Simulation summary

Crystal; Space group; Case; Method; Remark; Formation energy from the elements [eV per atom]
Ta2AsP; Imm2, orthorhombic; -; LDA; doubtful: it includes the strain energy of another functional's geometry; -0.81
MoSe2; -; sheet; r2SCAN; doubtful: it includes the strain energy of another functional's geometry; -0.73
Mn-Fe-Co-Ni compound MnFeCoNi2; Pc, monoclinic; 2 + 2 superlattice; MACE-MPA-0 (machine-learned potential); -; 0.00
Ta2SnSiC4; P3m1; 2 + 2 superlattice; PBEsol; -; 0.36
SiC3; P-4m2, tetragonal; -; PET-MAD-S 1.6 (machine-learned potential); -; 0.38
Y2Ir2MgAl; Pmma; 1 + 1 superlattice; SevenNet-0 (machine-learned potential); -; -0.73
InAl2As2Bi; P3m1, trigonal; -; r2SCAN; -; -0.28
MgCd3Se2S2; Cmm2; 1 + 1 superlattice; MACE-MPA-0 (machine-learned potential); -; -0.81